First-principles data

Calculations on ordered AlAs$_{0.5}$P$_{0.5}$ in P$\bar{4}$m2 with GFN1-xTB (tight binding) yield an alloy formation enthalpy from the F$\bar{4}$3m parent compounds AlAs and AlP of -28.20 meV per atom.